DFT results

AlHCp adsorbed on Al-terminated Al3Ti(110) / rev-vdW-DF2 (remark: this method missed its lab check) / energy of formation from Al(s), CH₄(g) and H₂(g): 4.61 eV
a-Al₂O₃ with a surface OH coverage of 7.2 per nm², reaction triazole* → triazole at a full inhibitor layer of 1,2,4-triazole (bound by triazole + OH* → C2H2N3* + H2O; 2.7 per nm²), supercell area of 1.11 nm² / transition-state theory on rev-vdW-DF2//r2SCAN+rVV10 (remark: r2SCAN+rVV10 missed its lab check on layers' densities and losses; one patch of a glass that a learned potential made; the slab has a lower form) / Arrhenius activation energy for product desorption into the gas phase at 250 °C: 1.03 eV / log10 of the desorption rate constant of the gaseous product in s⁻¹ at 250 °C: 7.8
transjordanite (dinickel phosphide) / optB88-vdW//rev-vdW-DF2 (remark: not checked against measurements) / ΔE_f (from solid Ni and black phosphorus): -0.43 eV per atom
the gas-phase oxidative addition CuCl + NH3 → CuH(NH2)Cl / ωB97X-D3(BJ) / entropy change from separated reactants to the triplet-path TS at 298 K and 1 bar: -115.4 J/(mol K) / zero-point correction to the triplet barrier height measured from the separated reactants: -13.7 kJ mol⁻¹
a-Ga₂O₃, Ga atom (bonded to 5 O; 3.96 Å from the defect) at an O vacancy (charge +2; the missing O was bonded to 3 Ga; nearest metals Ga at 2.3 Å, Ga at 2.4 Å, Ga at 2.7 Å, Ga at 3.0 Å and Ga at 3.3 Å) / HSE06 on r2SCAN geometries (remark: such values missed their lab check; a learned potential made the glass) / C_Q (e²qQ/h) of ⁷¹Ga: -22.0 MHz
Ge(001)-(2×1):Cl surface, apart from the reacting sites, reaction BH3(g) → BH2* + H* (dissociative adsorption) at the two atoms of one dimer (bare Ge and bare Ge), surface supercell of 2.56 nm² / HSE06-D3(BJ)//r2SCAN+rVV10 (remark: not checked against measurements) / adsorption energy prior to reaction, negative for binding: -1.45 eV
Si(001)-(2×1):H surface, apart from the reacting sites, reaction Si2H6(g) → SiH3* + SiH3* (dissociative adsorption) at the two atoms of one dimer (bare Si and bare Si), surface supercell of 2.36 nm² / r2SCAN+rVV10 (remark: this method missed its lab check on barriers) / activation barrier from the adsorbed state: 0.53 eV / E_TS relative to separated reactants: 0.07 eV / activation energy for the back reaction: 2.76 eV / overall reaction barrier, maximum energy rise from any state to a subsequent state: 0.53 eV
monoclinic zirconia, native Zr interstitial (Zrᵢ), charge -1, spin 1/2, about C1 symmetry, nucleus: O with 4 Zr at 2.14 to 2.26 Å, 2.15 Å from the atom with the most spin / DD-PBE0 on HSE06 geometries (remark: the sign means little, as η is near 1) / quadrupolar coupling constant χ of oxygen-17: -0.58 MHz
gaseous GaMe2(NC4H8), name: dimethyl(pyrrolidino)gallium / ωB97M-V without VV10//ωB97X-D3(BJ) / dipole moment: 0.15 D
Ru interstitial in a-HfAl₂O₅, total cell charge -1, mean over cells of the lowest-energy site / DFT (r2SCAN) (remark: this method missed its lab check; a learned potential made the glass) / d_min(Ru–X), X = any neighbouring atom: 2.02 Å
gaseous VCl3(SH)⁻, triplet, anion of: trichloro(sulfanyl)vanadium / ωB97X-D3(BJ) / zero-point vibrational energy (ZPVE): 0.343 eV / ω_min (harmonic): 62 1/cm / highest harmonic frequency ω_max: 2729 1/cm
α-quartz SiO₂(0001) surface at a geminal hydroxyl coverage of 9.7 nm⁻², surface O atom (bonded to Si; accepting an H bond from N, accepting an H bond from O; level with the adsorbate-free surface's top heavy atom) beside reacted HNEtMe (turned into C3H10N (with H from the slab, with no bond to the surface)), θ = 0.70 nm⁻² / HSE06 ΔSCF on r2SCAN+rVV10 geometries (remark: its lab check passed, but had no case like this; other products may be lower) / O 1s core ionization energy (relative to the vacuum level of the surface with no adsorbate, calibrated using one experimental peak): 536.02 eV / O 1s core-level shift with respect to the substrate line: -1.96 eV